Computed values

Within r2SCAN, Ca2PtCu3Ga4 in P-4m2 is found to have an average Bader charge of Ca of 1.41 e, an average Bader charge of Pt of -1.22 e, an average Bader charge of Cu of -0.48 e and an average Bader charge of Ga of -0.04 e.
Within r2SCAN, the lanthanum platinum copper germanide La₂PtCu₃Ge₄ in P4̄m2, No. 115 is found to have an average Bader charge of La of 1.57 e, an average Bader charge of Pt of -1.10 e, an average Bader charge of Cu of -0.24 e and an average Bader charge of Ge of -0.33 e.
Within r2SCAN, Bi2B8O15 in P21 is found to have an average Bader charge of Bi of 2.08 e, an average Bader charge of B of 2.43 e and an average Bader charge of O of -1.57 e.
Within r2SCAN, La₃Ni₂Cu₂Ge₂Si₂ in Immm, No. 71 is found to have an average Bader charge of La of 1.53 e, an average Bader charge of Ni of -0.63 e, an average Bader charge of Cu of -0.31 e, an average Bader charge of Ge of -0.89 e and an average Bader charge of Si of -0.48 e.